Calculations on the gas-phase dissociative electron attachment e⁻ + HfCpCl3 → HfCl3⁻ + Cp with r2SCAN-D4//ωB97X-D3(BJ) (remark: not checked against measurements) yield a thermochemical threshold Eth(0 K) of 3.21 eV.

With r2SCAN-D4//ωB97X-D3(BJ), we obtain for the electron-induced dipolar dissociation of gaseous GeCl2(NH2)2 into Cl⁻ and GeCl(NH2)2⁺ (remark: not checked against measurements) a thermochemical threshold Eth(0 K) of 7.40 eV.

With r2SCAN-D4//ωB97X-D3(BJ), we obtain for the gas-phase dissociative ionization e⁻ + Fe(CO)4(NH3) → Fe(CO)4⁺ + NH3 + 2 e⁻ (remark: not checked against measurements; the double hybrid and the other functionals disagree; a ground state's spin is unsure) a thermochemical threshold Eth(0 K) of 8.88 eV.

With CCSD(T)//ωB97X-D3(BJ), we obtain for the gas-phase dissociative electron attachment e⁻ + PtI2 → PtI + I⁻ (remark: not checked against measurements) a thermochemical threshold Eth(0 K) of -0.37 eV.

Calculations on the gas-phase dissociative ionization e⁻ + Ta(NMe2)2 → Ta(NMe2)⁺ + NMe2 + 2 e⁻ with B2GP-PLYP-D3(BJ)//ωB97X-D3(BJ) (remark: not checked against measurements; a ground state's spin is unsure) yield a thermochemical threshold Eth(0 K) of 10.59 eV.

With PBE0-D3(BJ)//ωB97X-D3(BJ), we obtain for the gas-phase dissociative electron attachment e⁻ + PF4 → PF3⁻ + F (remark: not checked against measurements) a thermochemical threshold Eth(0 K) of 2.68 eV.

With CCSD(T)//ωB97X-D3(BJ), we obtain for the gas-phase dissociative electron attachment e⁻ + AlMe(SiH3) → Al(SiH3)⁻ + CH3 (remark: not checked against measurements) a thermochemical threshold Eth(0 K) of 1.31 eV.

Calculations on the gas-phase dissociative electron attachment e⁻ + YCl2(NEtMe) → YCl2⁻ + NEtMe with B2GP-PLYP-D3(BJ)//ωB97X-D3(BJ) (remark: not checked against measurements) yield a thermochemical threshold Eth(0 K) of 2.27 eV.

Calculations on CHF2⁻ formation from gaseous CH2FCHF2 by electron-induced dipolar dissociation with loss of CH2F⁺ (parent molecule: 1,1,2-trifluoroethane) with B2GP-PLYP-D3(BJ)//ωB97X-D3(BJ) (remark: not checked against measurements) yield a thermochemical threshold Eth(0 K) of 12.30 eV.

With CCSD(T)//ωB97X-D3(BJ), we obtain for the gas-phase ion-pair formation e⁻ + P(NH2) → P⁺ + NH2⁻ + e⁻ (remark: not checked against measurements; a ground state's spin is unsure) a thermochemical threshold Eth(0 K) of 12.76 eV.

With ωB97M-V//ωB97X-D3(BJ), we obtain for the gas-phase dissociative ionization e⁻ + AlMe2(NHtBu) → AlMe2⁺ + NHtBu + 2 e⁻ (remark: not checked against measurements) a thermochemical threshold Eth(0 K) of 10.46 eV.

With B2GP-PLYP-D3(BJ)//ωB97X-D3(BJ), we obtain for the gas-phase dissociative electron attachment e⁻ + isoprene → CH3C(CH2)CHCH + H⁻ (parent molecule: 2-methyl-1,3-butadiene) (remark: not checked against measurements) a thermochemical threshold Eth(0 K) of 4.17 eV.

With B2GP-PLYP-D3(BJ)//ωB97X-D3(BJ), we obtain for the electron-induced dipolar dissociation of gaseous SnOBr into Br⁻ and SnO⁺ (remark: not checked against measurements) a thermochemical threshold Eth(0 K) of 7.68 eV.

Calculations on the gas-phase dissociative electron attachment e⁻ + Ti(OEt)3 → Ti(OEt)2 + OEt⁻ with PBE0-D3(BJ)//ωB97X-D3(BJ) (remark: not checked against measurements) yield a thermochemical threshold Eth(0 K) of 2.98 eV.

With PBE0-D3(BJ)//ωB97X-D3(BJ), we obtain for the gas-phase dissociative ionization e⁻ + SnH2(thf) → SnH(thf) + H⁺ + 2 e⁻ (thf: tetrahydrofuran) (remark: not checked against measurements) a thermochemical threshold Eth(0 K) of 16.28 eV.

Calculations on the gas-phase electron-impact dissociative ionization ClOF + e⁻ → F⁺ + ClO + 2e⁻ with B2GP-PLYP-D3(BJ)//ωB97X-D3(BJ) (remark: not checked against measurements) yield a thermochemical threshold Eth(0 K) of 18.89 eV.

Calculations on the gas-phase dissociative ionization e⁻ + Cu(acac)(PH3) → Cu(PH3) + acac⁺ (rearranged) + 2 e⁻ (acac: acetylacetonato) with B2GP-PLYP-D3(BJ)//ωB97X-D3(BJ) (remark: not checked against measurements) yield a thermochemical threshold Eth(0 K) of 12.85 eV.

With r2SCAN-D4//ωB97X-D3(BJ), we obtain for the gas-phase dissociative ionization e⁻ + Zn(NHMe) → Zn + NHMe⁺ (rearranged) + 2 e⁻ (remark: not checked against measurements) a thermochemical threshold Eth(0 K) of 6.92 eV.

With PBE0-D3(BJ)//ωB97X-D3(BJ), we obtain for the gas-phase electron-impact dissociative ionization Ru(O)H2 + e⁻ → H⁺ + Ru(O)H + 2e⁻ (remark: not checked against measurements) a thermochemical threshold Eth(0 K) of 16.29 eV.

Calculations on the gas-phase ion-pair formation e⁻ + PhEt → CH2Ph⁺ + CH3⁻ + e⁻ (parent molecule: ethylbenzene) with r2SCAN-D4//ωB97X-D3(BJ) (remark: not checked against measurements) yield a thermochemical threshold Eth(0 K) of 10.37 eV.

Calculations on the gas-phase electron-impact dissociative ionization SbFBr2 + e⁻ → Br⁺ + SbFBr + 2e⁻ with B2GP-PLYP-D3(BJ)//ωB97X-D3(BJ) (remark: not checked against measurements) yield a thermochemical threshold Eth(0 K) of 14.54 eV.

Calculations on the gas-phase dissociative electron attachment e⁻ + WBr2 → WBr + Br⁻ with r2SCAN-D4//ωB97X-D3(BJ) (remark: not checked against measurements) yield a thermochemical threshold Eth(0 K) of 0.62 eV.

Calculations on the gas-phase dissociative electron attachment e⁻ + InMe(NH2) → In(NH2) + CH3⁻ with ωB97M-V//ωB97X-D3(BJ) (remark: not checked against measurements) yield a thermochemical threshold Eth(0 K) of 0.76 eV.

With PBE0-D3(BJ)//ωB97X-D3(BJ), we obtain for the gas-phase DI channel e⁻ + Ta(O)H2 → 2e⁻ + TaH2⁺ + O (remark: not checked against measurements) a thermochemical threshold Eth(0 K) of 15.75 eV.

With ωB97M-V//ωB97X-D3(BJ), we obtain for the gas-phase dissociative ionization e⁻ + SnMe3(OSiH3) → SnMe3 + SiH3O⁺ (rearranged) + 2 e⁻ (remark: not checked against measurements) a thermochemical threshold Eth(0 K) of 10.50 eV.

Calculations on the gas-phase dissociative ionization e⁻ + MoCpMe2 → MoCpMe + CH3⁺ + 2 e⁻ with r2SCAN-D4//ωB97X-D3(BJ) (remark: not checked against measurements; a ground state's spin is unsure) yield a thermochemical threshold Eth(0 K) of 12.39 eV.

Calculations on the gas-phase ion-pair formation e⁻ + TiCp(NMe2) → Ti(NMe2)⁺ + Cp⁻ + e⁻ with ωB97M-V//ωB97X-D3(BJ) (remark: not checked against measurements) yield a thermochemical threshold Eth(0 K) of 8.40 eV.

With ωB97M-V//ωB97X-D3(BJ), we obtain for the gas-phase dissociative electron attachment e⁻ + MoCl2(PMe3)2 → MoCl(PMe3)2⁻ + Cl (remark: not checked against measurements; a ground state's spin is unsure) a thermochemical threshold Eth(0 K) of 4.29 eV.

With PBE0-D3(BJ)//ωB97X-D3(BJ), we obtain for the gas-phase dissociative ionization e⁻ + 4-FC6H4NH2 → C6H6N⁺ (SMILES Nc1cc[c]cc1) + F + 2 e⁻ (parent molecule: 4-fluoroaniline) a thermochemical threshold Eth(0 K) of 12.86 eV.

With r2SCAN-D4//ωB97X-D3(BJ), we obtain for PtCl2(CO)⁻ formation from gaseous PtCl2(CO)2 by electron-induced dipolar dissociation with loss of CO⁺ (remark: not checked against measurements) a thermochemical threshold Eth(0 K) of 12.64 eV.

With r2SCAN-D4//ωB97X-D3(BJ), we obtain for the electron-induced dipolar dissociation of gaseous InH(OH)2 into H⁻ and In(OH)2⁺ (remark: not checked against measurements) a thermochemical threshold Eth(0 K) of 9.87 eV.

Calculations on the gas-phase dissociative ionization e⁻ + ScCl2(SH) → ScCl2 + SH⁺ + 2 e⁻ with ωB97M-V//ωB97X-D3(BJ) (remark: not checked against measurements) yield a thermochemical threshold Eth(0 K) of 14.26 eV.